First-principles data

crystal	symmetry	theory	result
MnAl2TiO6	R3	r2SCAN+U	phonon cutoff frequency 772 cm^-1; maximum longitudinal phonon frequency at the Gamma point 772 cm^-1; centroid of the phonon DOS 423 cm^-1; equivalent Debye temperature for the first phonon frequency moment 811 K; largest phonon band gap 9 cm^-1; zero-point energy correction 78.6 meV per atom
delafossite copper scandium oxide	R$\bar{3}$m, no. 166	DFT-r2SCAN	phonon cutoff frequency 747 cm^-1; maximum longitudinal phonon frequency at the Gamma point 747 cm^-1; centroid of the phonon DOS 335 cm^-1; equivalent Debye temperature for the first phonon frequency moment 642 K; largest phonon band gap 49 cm^-1; zero-point energy correction 62.3 meV per atom
FeKSe$_{2}$	C2/c, no. 15	r2SCAN+rVV10	phonon cutoff frequency 312 cm^-1; centroid of the phonon DOS 142 cm^-1; equivalent Debye temperature for the first phonon frequency moment 273 K; largest phonon band gap 16 cm^-1; zero-point energy correction 26.5 meV per atom; specific heat at constant volume at 298 K 0.375 J/g·K
baghdadite (Ca$_{3}$O$_{9}$Si$_{2}$Zr)	-	DFT-r2SCAN	phonon cutoff frequency 1090 cm^-1; maximum longitudinal phonon frequency at the Gamma point 1090 cm^-1; centroid of the phonon DOS 415 cm^-1; equivalent Debye temperature for the first phonon frequency moment 797 K; largest phonon band gap 180 cm^-1; zero-point energy correction 77.2 meV per atom
Dy$_{4}$FNa$_{5}$O$_{16}$Si$_{4}$	I$\bar{4}$, no. 82	DFT-r2SCAN	phonon cutoff frequency 1042 cm^-1; maximum longitudinal phonon frequency at the Gamma point 1039 cm^-1; centroid of the phonon DOS 388 cm^-1; equivalent Debye temperature for the first phonon frequency moment 745 K; largest phonon band gap 284 cm^-1; zero-point energy correction 72.2 meV per atom
AsCu$_{2}$K$_{4}$Sb	Amm2, no. 38	r2SCAN+rVV10	phonon cutoff frequency 286 cm^-1; maximum longitudinal phonon frequency at the Gamma point 286 cm^-1; centroid of the phonon DOS 113 cm^-1; equivalent Debye temperature for the first phonon frequency moment 216 K; largest phonon band gap 71 cm^-1; zero-point energy correction 20.9 meV per atom
Hg3HfSe2Cl6	P21/c	r2SCAN+rVV10	phonon cutoff frequency 332 cm^-1; centroid of the phonon DOS 136 cm^-1; equivalent Debye temperature for the first phonon frequency moment 261 K; largest phonon band gap 30 cm^-1; zero-point energy correction 25.3 meV per atom; specific heat at constant volume at 298 K 0.248 J/g·K
HgMgS$_{2}$	P3m1, no. 156	DFT-r2SCAN	phonon cutoff frequency 379 cm^-1; maximum longitudinal phonon frequency at the Gamma point 378 cm^-1; centroid of the phonon DOS 194 cm^-1; equivalent Debye temperature for the first phonon frequency moment 373 K; largest phonon band gap 14 cm^-1; zero-point energy correction 36.1 meV per atom
Ba2HOBr	P3m1	r2SCAN+rVV10	phonon cutoff frequency 961 cm^-1; maximum longitudinal phonon frequency at the Gamma point 961 cm^-1; centroid of the phonon DOS 277 cm^-1; equivalent Debye temperature for the first phonon frequency moment 532 K; largest phonon band gap 271 cm^-1; zero-point energy correction 51.6 meV per atom
AlBa$_{2}$InTe$_{5}$	Cmc2$_{1}$, no. 36	r2SCAN+rVV10	phonon cutoff frequency 349 cm^-1; centroid of the phonon DOS 109 cm^-1; equivalent Debye temperature for the first phonon frequency moment 210 K; largest phonon band gap 91 cm^-1; zero-point energy correction 20.4 meV per atom; specific heat at constant volume at 298 K 0.206 J/g·K
C2H8Li2N8O8	C2/c	r2SCAN+rVV10	phonon cutoff frequency 3613 cm^-1; maximum longitudinal phonon frequency at the Gamma point 3613 cm^-1; centroid of the phonon DOS 912 cm^-1; equivalent Debye temperature for the first phonon frequency moment 1749 K; largest phonon band gap 1667 cm^-1; zero-point energy correction 169.5 meV per atom
NiAlCrO4	P4122	r2SCAN+U	phonon cutoff frequency 810 cm^-1; maximum longitudinal phonon frequency at the Gamma point 807 cm^-1; centroid of the phonon DOS 430 cm^-1; equivalent Debye temperature for the first phonon frequency moment 824 K; largest phonon band gap 61 cm^-1; zero-point energy correction 79.9 meV per atom
MoO$_{6}$Sr$_{2}$Y	P2$_{1}$/c, no. 14	r2SCAN+U	phonon cutoff frequency 779 cm^-1; centroid of the phonon DOS 299 cm^-1; equivalent Debye temperature for the first phonon frequency moment 574 K; largest phonon band gap 101 cm^-1; zero-point energy correction 55.6 meV per atom; specific heat at constant volume at 298 K 0.448 J/g·K
Ta4NiP	P4/mcc	DFT-r2SCAN	phonon cutoff frequency 382 cm^-1; centroid of the phonon DOS 184 cm^-1; equivalent Debye temperature for the first phonon frequency moment 353 K; largest phonon band gap 12 cm^-1; zero-point energy correction 34.2 meV per atom; specific heat at constant volume at 298 K 0.170 J/g·K
ZnV2O4	I41/a	r2SCAN+U	phonon cutoff frequency 695 cm^-1; centroid of the phonon DOS 377 cm^-1; equivalent Debye temperature for the first phonon frequency moment 724 K; largest phonon band gap 7 cm^-1; zero-point energy correction 70.2 meV per atom; specific heat at constant volume at 298 K 0.565 J/g·K
InTaSe2	P-6m2	DFT-r2SCAN	phonon cutoff frequency 283 cm^-1